Computed values

| Formula | System | Method | Remark | Core-level Ti 2p3/2 binding-energy shift (relative to the substrate's own line) [eV] |
|---|---|---|---|---|
| clean TiN(100) slab | surface Ti atom (bonded to 5 N, and to Cl of the adsorbate; 0.1 Å above the adsorbate-free surface's top heavy atom; one of 2 alike) beside the adsorbed product of the step TiCl3* → TiCl2* + Cl* (earlier: TiCl4 dissociates at its bond to Cl), coverage = 0.86/nm2 | PBEsol ΔSCF on r2SCAN+rVV10 geometries | its lab check passed, but had no case like this; the product may have lower forms | 0.48 |
| hydroxylated anatase TiO2(001), with 4.7 terminal OH per nm² | surface Ti atom (bonded to 5 O, and to F of the adsorbate; 1.6 Å below the adsorbate-free surface's top heavy atom; one of 3 alike) beside intact adsorbed HfF4, coverage 0.78 per nm² | PBEsol ΔSCF on r2SCAN+rVV10 geometries | its lab check passed, but had no case like this; the real surface's full reconstruction is left out; less sure for a transition metal in a compound | 0.02 |